Calculated properties

## low-density a-InGaZnO4 model with ρ = 4.75 g·cm⁻³, Zn atom (bonded to 4 O; 2.80 Å from the defect) at an O vacancy (charge +2; the missing O was bonded to 2 In and 1 Ga; nearest metals Ga at 2.0 Å, In at 2.4 Å, Zn at 2.8 Å, Ga at 2.8 Å and In at 2.8 Å)
HSE06 on r2SCAN geometries results
remark: such values missed their lab check; a learned potential made the glass; includes a lasting rearrangement of the glass
quadrupole coupling C_Q of ⁶⁷Zn: 33.5 MHz